First-principles data

At the r²SCAN+rVV10 level, the reaction O-H* + Sn(iPr)(NMe2)3 → O-Sn(iPr)(NMe2)2* + HNMe2 (first ligand exchange) on amorphous InGaZnO4 with 6.9 OH per nm² (1.16 nm² cell) (remark: not checked against measurements; one patch of a glass that a learned potential made) shows a reactant adsorption energy (negative if bound) of -1.71 eV, a net energy change from isolated reactants to isolated products of -1.79 eV, a reaction energy at the best site found, after byproduct desorption and relative to the separated reactants of -2.27 eV, a ΔE (separated reactants → adsorbed products, before desorption) of -2.36 eV and an energy of desorption of the volatile reaction product of 0.57 eV.